* molybdenum (Im-3m), substitutional Nb on the Mo site at the 1/2⟨111⟩ 71° mixed dislocation, 1/2⟨111⟩(110) slip system, dislocation line along ⟨111⟩, one defect every 8.1 Å along the dislocation: PBEsol nearest-neighbor distance of Nb at the dislocation core 2.71 angstrom, Löwdin atomic charge of Nb at the dislocation core 0.09 e, core-centre distance of the minimum-energy site 2.4 angstrom, excess Voronoi cell volume at its preferred segregation site in the solute-free core 12.4 %
* tungsten (Im-3m), substitutional Nb (W site) at the 1/2⟨111⟩ dislocation of edge character, 1/2⟨111⟩(110) slip system, dislocation line along ⟨112⟩, one defect every 7.7 Å along the dislocation: PBEsol Nb nearest-neighbour distance in bulk 2.74 angstrom, Löwdin charge of Nb in the bulk 0.08 e